formula & system & method & remark & energy relative to the Si adatom [eV] \\
\hline
subsurface silicon occupying an interstitial position in Al-terminated Al$_{3}$Ti(110) & 1.4 Si atoms/nm², lowest-energy site within 2.15 Å below the surface & RPBE on rescaled rev-vdW-DF2 geometries & the same calculation in rev-vdW-DF2 missed its lab check on pure metals; metastable, as a structure with a displaced host atom lies over 1 eV lower; reference state: metastable, as a structure with a displaced host atom lies lower & 1.46 \\